Computed values

cubic LaCo₂ (Fd-3m), treated as non-magnetic | PBEsol | atomic volume 15.1 A^3/atom
monoclinic Pt₇In₃ (C2/m) | PBEsol | electronic DOS in a window of about ±0.2 eV centered on the Fermi energy 0.544 states/eV per atom
orthorhombic ordered Mg₀.₂₅Cd₀.₂₅Zn₀.₂₅Hg₀.₂₅Te (Pmm2) | PET-OMAD-S (machine-learned potential) | lowest zone-center optical phonon frequency (negative if imaginary) 23.72 1/cm
rhombohedral ordered PbS₀.₂Te₀.₈ (R-3m), +1.5% isotropic strain within the (11-20) plane | r²SCAN | atomic volume 33.7 A^3/atom